Compound, Space group, Case, Functional, Remark, Result
FeSi2, "P4/mmm, no. 123", "Sc_Fe center, 25% Sc", PBEsol+SOC, -, "density of states within about 0.4 eV of the Fermi level 0.614 states/eV per atom; net spin moment of the cell 3.573 μB; largest spin moment on one atom 1.003 μB; largest orbital moment on one atom, in size 0.011 μB"
V5Cr3, P4/mmm, "(110) surface, 4.1 Å film", HSE06, doubtful, density of states within about 0.2 eV of the Fermi level 0.946 states/eV per atom
Zr2CuTe4, "I41/amd, no. 141", "Zn_Cu center, 1 in 4", PBEsol, -, density of states within about 0.4 eV of the Fermi level 0.490 states/eV per atom
Ta4GaB, P4/mcc, -, SOGGA, doubtful: it includes the strain energy of another functional's geometry, formation energy -0.5 eV per atom
KNaTl2O2, Cm, "(010) surface, 3.5 Å film", HSE06, -, ionization energy 3.8 eV
Cu2SiTe3, "Cm, no. 8", "neutral Si_Te center (next to 2 Cu and 2 Si), 30-atom cell", r²SCAN, -, mean outward shift of the defect site's first shell of neighbours -0.249 Å; largest shift of a host atom 0.262 Å
Be3CdZn2Te6, "P3m1, no. 156", "As_Te center (site 2 of 6), 1 in 24", r²SCAN, -, substitution energy 1.0 eV
NbIr, P4/mmm, "Al substituting for Nb, 12.5% Al", LDA, -, density of states within about 0.4 eV of the Fermi level 0.565 states/eV per atom
Sc3BiSe6, "P21/m, no. 11", -, PET-OMat-S (machine-learned potential), -, bulk modulus 54 GPa
ordered LaTe0.75S0.25, "R-3m, no. 166", "(11-20) surface plane, 6.5 Å film", PET-OMat-S (machine-learned potential), -, surface energy 0.7 J/m²
NiPt, "I41/amd, no. 141", "(0 0 1) surface plane, 5.7 Å film", PBEsol+DMFT, -, largest lasting moment of a d shell in the paramagnet 0.467 μB; largest instantaneous moment of a d shell 1.074 μB; mass enhancement of the quasiparticles 1.864
W2FeB2, "P4/mbm, no. 127", "Se_B center, 1 in 12", TM, -, density of states within about 0.4 eV of the Fermi level 0.512 states/eV per atom; spin polarisation near the Fermi level -15.90 %; net spin moment of the cell 9.837 μB; largest spin moment on one atom 1.716 μB
BaSrLa2Cu2S6, Amm2, -, PET-OMat-S+D3(BJ) (machine-learned potential), -, elastic Debye temperature 241.3 K
LaHS2, "P21/m, no. 11", "neutral Vac_S center (next to 4 La), 32-atom cell", ωB97X, doubtful, calculated widest gap near the Fermi level 4.547 eV
LaMo2Si2C, P4/mmm, -, PBEsol, -, volume 16 Å³ per atom
ordered Zn0.5Hg0.5S0.75Se0.25, "Pm, no. 6", -, PBEsol, -, density 6.454 g/cm³; mean distance to the nearest neighbour 2.390 Å; lattice constant a 5.671 Å; lattice constant b 3.973 Å; lattice constant c 8.076 Å; β of the conventional cell 90.10 °